First-principles data

| Crystal | Symmetry | Functional | Enthalpy of formation [eV/atom] |
|---|---|---|---|
| cubic Sc₃AlGe | Pm-3m | PET-OMat-S (machine-learned potential) | -0.1 |
| trigonal Al₆NP₃Sb₂ | P3m1 | MACE-MPA-0 (machine-learned potential) | -0.4 |